First-principles data

## ReMoTe₄ [P6̄m2, hexagonal]
rVV10 results
net magnetic moment μ: 0.1 μB per atom

## Mg₃CTe [Pm3̄m, cubic], -1.2% isotropic strain within the (001) plane
PBEsol results
lowest optical-branch frequency at the BZ center (negative for an imaginary mode): 116.2 cm^-1

## Hf3ZrO8 [P-42m]
PET-OMAD-S (machine-learned potential) results
volume: 11 A^3/atom

## B3 titanium carbide
PBEsol results
calculated band gap: 0.4 eV